Compound & Space group & Method & Bulk modulus [GPa] \\
\hline
cadmium pyroantimonate & #12 & HSE & 88 \\
Ga₂Mg₂Se₃Te₂ & #164 & rev-vdW-DF2 & 34 \\